Computed values

| crystal | space group | system | theory | remark | defect formation energy [eV] |
|---|---|---|---|---|---|
| Ga2Al4PAs5 | Cm | neutral arsenic-on-aluminum antisite (AsAl) (site 4 of 4), 36-atom supercell, referenced to the pure elements | MACE-MPA-0+D3(BJ) (machine-learned potential) | - | 1.62 |
| Hf2NbTi3C6 | C2/m | neutral Ti vacancy (site 2 of 2), 24-atom cell, from the pure elements | PBEsol | doubtful: it includes the strain energy of another functional's geometry | 8.88 |
| WS3 (tungsten trisulphide) | Imma | neutral vacant sulfur site (VS) (3-fold site), S-rich environment, 32 atoms per supercell | PBE | doubtful: it includes the strain energy of another functional's geometry | 1.63 |
| ordered In0.5Ga0.25Al0.25N | P3m1 | neutral vacant aluminum site (VAl), 32-atom supercell, referenced to the pure elements | LDA | doubtful: it includes the strain energy of another functional's geometry | 8.61 |
| AlBAs2 | I2_12_12_1 | neutral vacant arsenic site (VAs) (site 3 of 3), 32-atom supercell, referenced to the pure elements | PBEsol | - | 2.90 |
| Ge3Si2C | P3m1 | neutral C-on-Si antisite (site 1 of 2), 24-atom cell, from the pure elements | LDA | - | 1.14 |
| ordered Sn0.25Si1.25Ge0.5C | P3m1 | neutral silicon-on-germanium antisite (SiGe) (3-fold site), 36-atom supercell, referenced to the pure elements | PBE+D3(BJ) | doubtful: it includes the strain energy of another functional's geometry | -0.35 |
| lacunar spinel GaTa4Se8 | - | neutral vacant selenium site (VSe) (4-fold site), 26-atom supercell, referenced to the pure elements | PBEsol | - | 2.90 |
| Y2Sc3N5 | R-3m | neutral vacant scandium site (VSc) (site 1 of 2), 30-atom supercell, referenced to the pure elements | PW91 | doubtful: it includes the strain energy of another functional's geometry | 9.67 |
| Pb2CdS2Se | P3m1 | neutral selenium-on-lead antisite (SePb) (next to 6 S), 24-atom supercell, referenced to the pure elements | RPBE | doubtful: it includes the strain energy of another functional's geometry | 1.92 |
| ordered W0.5Mo0.5Si2 | Cmme | neutral vacant tungsten site (VW), 36-atom supercell, referenced to the pure elements | r2SCAN | doubtful: it includes the strain energy of another functional's geometry | 3.52 |
| MgZn2O3 | P3m1 | neutral vacant oxygen site (VO) (site 3 of 6), 36-atom supercell, referenced to the pure elements | PBEsol | - | 4.36 |